Computed values

crystal, symmetry, functional, volume per atom [Å^3/atom]
T2-Ta5B2Si, -, r2SCAN, 14
hexagonal NbP, P63/mmc, PBEsol, 19
CaAl2SnO6, R32, PBEsol, 10
rhombohedral ZnHgS2, R-3m, MACE-MPA-0 (machine-learned potential), 19